formula & space group & case & functional & remark & result \\
\hline
ordered Si0.5Ge0.25Sn0.25 & R3m & (11-20) facet, H-passivated thin film, t = 4.1 Å & PBEsol & - & ionization energy 5.00 eV \\
L12 PdCu3 & Pm-3m & (111) surface, 6.3 Å film & PBEsol & doubtful & density of states within about 0.2 eV of the Fermi level 0.281 states/eV per atom \\
wurtzite indium(III) antimonide & P63mc & (10-10) facet, 12.0 Å thick film & PBEsol & - & mean distance to the nearest neighbour 2.798 Å; distance between the film's outermost nuclei 9.941 Å; shortest distance between two atoms 2.751 Å \\
1T-PtSSe & - & nanosheet, layer number N = 1 & r²SCAN & doubtful & electron affinity 4.90 eV \\